compound	system	method	remark	result
pristine AlN(10-10)	Cl atom (in AlCl2; bonded to Al) of reacted AlCl3 (split into AlCl2 (on Al and N) and Cl (on Al)), coverage 1.08 per nm²	r2SCAN+rVV10	other products may be lower	r(Cl-Al) 2.15 angstrom; height relative to the topmost heavy atom of the surface before adsorption 2.4 angstrom
pristine rhodium (111) substrate	Cl atom (in AlCl2; bonded to Al, and to Rh of the surface) of reacted AlCl3 (split into AlCl2 (on Rh) and Cl (on Rh)), coverage 1.01 per nm²	r2SCAN+rVV10	other products may be lower	r(Cl-Al) 2.23 angstrom; d(Cl–Rh_surf) 2.47 angstrom; height relative to the topmost heavy atom of the surface before adsorption 2.6 angstrom
amorphous SiO2 with 4.1 Si-CH3 per nm²	Cl atom (bonded to Al; one of 3 alike) of intact adsorbed AlCl3, coverage 0.69 per nm²	r2SCAN+rVV10	one small patch, and a learned potential made the glass	r(Cl-Al) 2.11 angstrom; height relative to the topmost heavy atom of the surface before adsorption 0.7 angstrom